Simulation summary

formula; symmetry; system; functional; result
NbVW; I4mm; -; optB86b-vdW; "density of states N(E) averaged over approximately EF ± 0.2 eV 1.063 states/eV per atom; mean Fermi velocity ⟨vF⟩ 4.423 10⁵ m/s"
WPt5; P-62m; under 3 GPa; OFR2; density of states N(E) averaged over approximately EF ± 0.2 eV 1.065 states/eV per atom
NbIrSi2; Pmc21; -; PBEsol; "density of states N(E) averaged over approximately EF ± 0.2 eV 0.354 states/eV per atom; VRH shear modulus G 68.57 GPa; Young's modulus E in the Hill approximation 185.4 GPa; νH 0.352; polycrystalline longitudinal sound velocity 5.513 km/s; vt (polycrystal) 2.635 km/s"
D022 NbPd3; I4/mmm; (110) plane strained biaxially by -1%; optB86b-vdW; "density of states N(E) averaged over approximately EF ± 0.2 eV 0.490 states/eV per atom; mean Fermi velocity ⟨vF⟩ 4.483 10⁵ m/s; E(ε) − E(0) 3.847 meV per atom; mean in-plane stress (negative in compression) -3.996 GPa"
ZrMoSiGe; Pmm2; constrained to the TiMoSiGe lattice; r2SCAN; density of states N(E) averaged over approximately EF ± 0.2 eV 0.525 states/eV per atom
Mg2AuN; R3m; -; r2SCAN+rVV10; density of states N(E) averaged over approximately EF ± 0.2 eV 0.147 states/eV per atom
NbRuMo2; P4/mmm; -; AM05; "density of states N(E) averaged over approximately EF ± 0.2 eV 1.017 states/eV per atom; mean Fermi velocity ⟨vF⟩ 3.852 10⁵ m/s"
La2ZrInO; P4/mmm; -; HSEsol+SOC; density of states N(E) averaged over approximately EF ± 0.2 eV 0.847 states/eV per atom